Calculated properties

Within r2SCAN meta-GGA, Y6Au5Ga [Immm, no. 71] is found to have an unscreened free-electron (Drude) plasma energy of 4.08 eV, a lowest of the three principal unscreened plasma energies of 3.98 eV, an energy of the lowest plasmon mode of 12.23 eV, a quasi-static Q_LSPR (−ε_1/ε_2) at 633 nm of 0.21, an absorptance averaged over the solar spectrum in the opaque limit of 41 % and a luminous transmittance of a 10 nm thick film of 41 %.
Within r2SCAN meta-GGA, Bi3AlSb2O11 [Pc, no. 7] is found to have an average electron effective mass of 2.90 m0.
Within HSE06 hybrid DFT, C14H16N2 [P21/c, no. 14] is found to have a calculated band-gap energy of 4.02 eV.
Within r2SCAN meta-GGA, Pd2RhGe [Fmmm, no. 69] is found to have a B_0 of 185 GPa.
Within r2SCAN meta-GGA, La5RuGe2 [Pbam, no. 55] is found to have an absorptive part of the interband relative permittivity at 0.5 eV of 50, an absorptive part of the interband relative permittivity at 0.75 eV of 31, an absorptive part of the interband relative permittivity at 1 eV of 27, an absorptive part of the interband relative permittivity at 1.25 eV of 24, an absorptive part of the interband relative permittivity at 1.5 eV of 22 and an absorptive part of the interband relative permittivity at 2 eV of 19.
Within r2SCAN meta-GGA, La2RuSi3 [Fmmm] is found to have a C44 of 20.4 GPa, a C55 of 56.8 GPa and a C66 of 29.7 GPa.
Within r2SCAN meta-GGA, FeSi-type OsSi [P213] is found to have a linear pressure coefficient of E_g of 0.2 meV/GPa, a calculated derivative of the band gap with respect to ln V of -0.05 eV, a calculated volume deformation potential of the minimum direct band gap of -0.56 eV and a B of 224 GPa.
Within r²SCAN+rVV10, C24H26N2O14Zn2 [P-1] is found to have a m*_e (∥ layers) of 26 m0, an electron density-of-states effective mass of 13 m0, a conduction-band effective DOS at 300 K of 1.2e+21 cm⁻³, an energy separation to the next conduction band of 1.23 eV, a m_h of 25 m0 and a hole eff. mass (in-plane) of 30 m0.
Within r2SCAN meta-GGA, zircon-type ScAsO4 [I41/amd] is found to have a B_0 of 162 GPa.
CsCrH4 [C2/m] was studied in r2SCAN meta-GGA, where its E_f equals -0.13 eV/atom.
La3ScS6 [R-3, no. 148] was studied in r²SCAN+rVV10 shifted to the HSE06 gap, where its n(0) equals 2.36, its electronic contribution to the dielectric constant equals 5.58, its refractive index at 589 nm equals 2.50, its static electronic birefringence equals 0.047, its birefringence at 589 nm equals 0.054 and its ν_d equals 13.
SrAg6Ga2 [P4/mmm] was studied in r2SCAN meta-GGA, where its shear modulus equals 19.0 GPa, its E-modulus equals 52.5 GPa, its Poisson's ratio (μ) equals 0.38, its mass per unit volume equals 8.16 g/cm3, its B equals 69.6 GPa and its universal elastic anisotropy (A_U) equals 8.6.
C10H12CoN2O6S [C2/c] was studied in r²SCAN+rVV10, where its average QTAIM atomic volume of N equals 12.7 Å³, its average QTAIM atomic volume of H equals 4.6 Å³, its average QTAIM atomic volume of Co equals 9.3 Å³, its average QTAIM atomic volume of C equals 10.0 Å³, its average QTAIM atomic volume of O equals 16.6 Å³ and its average QTAIM atomic volume of S equals 3.7 Å³.
YIr3Al2 [P6/mmm, no. 191] was studied in r2SCAN meta-GGA, where its real part of the dielectric function at 633 nm equals -4.4 and its imaginary part of the dielectric function at 633 nm equals 15.
Ti5Fe4Ag [P4/mmm, no. 123] was studied in r2SCAN meta-GGA, where its worst-axis ρ_0λ equals 229 ×10⁻¹⁶ Ω m².
Within r2SCAN meta-GGA, Rb4Be3O5 [C2/c, no. 15] is found to have a closest Be–O contact distance of 1.52 angstrom and a closest Rb–O contact distance of 2.72 angstrom.
BaSrIrGa [R3m, no. 160] was studied in r²SCAN+rVV10, where its shear modulus equals 7.6 GPa, its E-modulus equals 20.9 GPa, its Poisson's ratio (μ) equals 0.37, its mass per unit volume equals 5.89 g/cm3, its B equals 23.1 GPa and its universal elastic anisotropy (A_U) equals 4.8.
Ba3WN3 [P63/m, no. 176] was studied in r²SCAN+rVV10, where its onset of interband transitions equals 0.53 eV, its absorptance averaged over the solar spectrum in the opaque limit equals 77 %, its luminous transmittance of a 10 nm thick film equals 71 %, its width of the energy range where the principal components of Re ε differ in sign equals 0.29 eV and its average interband ε₂ between 800 and 2500 nm equals 4.2.
Within r2SCAN meta-GGA, PdZr2S4 [Fd-3m] is found to have a mean net atomic charge of Pd from Bader analysis of 0.26 e, a mean net atomic charge of Zr from Bader analysis of 2.11 e and a mean net atomic charge of S from Bader analysis of -1.12 e.
Within r2SCAN meta-GGA, CaGaNbO5 [C2/c, no. 15] is found to have an O 2p orbital occupancy per atom of 5.0 and a normalized first moment of the occupied O 2p projected density of states about the VBM of -1.96 eV.
C20H22Cl2N2O6PdS2 [P-1] was studied in r²SCAN+rVV10, where its average QTAIM atomic volume of Cl equals 32.4 Å³.
Within r2SCAN meta-GGA, Ca2Au3Al4Sn [P-4m2, no. 115] is found to have a N(E_F) with SOC of 0.38 per eV per atom.
La4As3Te [Pmmm] was studied in r²SCAN+rVV10, where its shear modulus equals 41.0 GPa, its E-modulus equals 103 GPa, its Poisson's ratio (μ) equals 0.25, its mass per unit volume equals 6.19 g/cm3, its B equals 69.5 GPa and its universal elastic anisotropy (A_U) equals 1.2.
Within r2SCAN meta-GGA, NiNb4S8 [P63/mmc, no. 194] is found to have a density of states at the Fermi level of 0.31 per eV per atom.
Within r²SCAN+U, LiU3O8 [Amm2, no. 38] is found to have an electric field gradient V_zz at Li of -0.055 ×10²¹ V/m², a quadrupole asymmetry parameter for lithium of 0.09, a magnitude of C_Q(Li) of 0.053 MHz and a highest Li NQR frequency of 0.027 MHz.
Y3TiGa12 [P4/mmm] was studied in r2SCAN meta-GGA, where its electric field gradient V_zz at Ti equals -2.32 ×10²¹ V/m², its quadrupole asymmetry parameter for titanium equals 0.00, its magnitude of C_Q(Ti) equals 13.8 MHz and its highest Ti NQR frequency equals 2.97 MHz.
Co7Ni9 [Pm-3m, no. 221] was studied in r2SCAN meta-GGA, where its magnetization M equals 1.28 μ_B/atom.
GaTeSe2 [P1, no. 1] was studied in r²SCAN+rVV10, where its C44 equals 17.4 GPa, its C55 equals 14.4 GPa, its C66 equals 8.0 GPa, its C14 equals -2.1 GPa, its C15 equals -3.6 GPa and its C16 equals 0.6 GPa.
Mg3Zn8Al [R3m] was studied in r2SCAN meta-GGA, where its B_0 equals 76 GPa.
BaMg6Ga2 [P4/mmm, no. 123] was studied in r2SCAN meta-GGA, where its unscreened free-electron (Drude) plasma energy equals 5.11 eV, its lowest of the three principal unscreened plasma energies equals 4.89 eV, its energy of the lowest plasmon mode equals 10.87 eV, its quasi-static Q_LSPR (−ε_1/ε_2) at 633 nm equals 0.57, its absorptance averaged over the solar spectrum in the opaque limit equals 29 % and its luminous transmittance of a 10 nm thick film equals 20 %.
Within r2SCAN meta-GGA, Ti4Nb2Mo [P-1, no. 2] is found to have a C24 of -0.7 GPa, a C25 of -0.9 GPa, a C26 of 13.5 GPa, a C34 of -5.0 GPa, a C35 of -0.3 GPa and a C36 of -2.4 GPa.
Ni2HfSnO6 [R3, no. 146] was studied in r²SCAN+U, where its effective density of states at the valence band edge at 300 K equals 1e+21 cm⁻³, its energy separation to the next valence band of the same spin equals 0.00 eV and its energy offset to the valence-band maximum of the other spin channel equals 0.10 eV.